With HSE06 (partly with r2SCAN force constants) + T-matrix and Boltzmann transport, we obtain for Li on Si's site in β-Si3N4 in P63/m (charge -3, no free-carrier scattering, 1e20 defects/cm³, averaged over directions) (remark: the same calculation in r2SCAN missed its lab check on dopants that give free carriers; the defect's scattering is probably a little low; this method makes the pure crystal's conductivity far too high) a defect-induced thermal resistivity at 300 K of 4.6 m K/kW.